When Sr<sub>2</sub>Li<sub>3</sub>NaS<sub>4</sub> [Cm] is calculated with PET-MAD-S 1.6 (machine-learned potential), the K<sub>0</sub> is 45 GPa.

We ran PET-OMat-S (machine-learned potential) on GaNiY [P6<sub>3</sub>/mmc] and found that its K<sub>0</sub> is 88 GPa.

When ordered W<sub>0.75</sub>Mo<sub>0.25</sub>C [Amm2] is calculated with GGA-PBEsol, the K<sub>0</sub> is 400 GPa.

We ran HSE12s on AlIr<sub>2</sub>TaCa [I-4m2] and found that its K<sub>0</sub> is 148 GPa.

When Rh<sub>2</sub>RuTi [P4/mmm] is calculated with MACE-MPA-0 (machine-learned potential), the K<sub>0</sub> is 227 GPa.

When AlGaMg [I4mm] is calculated with GGA-PBEsol, the K<sub>0</sub> is 56 GPa.

We ran HSE on Al<sub>5</sub>MoTi<sub>2</sub> [Pmm2] and found that its K<sub>0</sub> is 131 GPa.

We ran PET-OMat-S (machine-learned potential) on LiNbCu4 [F-43m] and found that its K<sub>0</sub> is 113 GPa.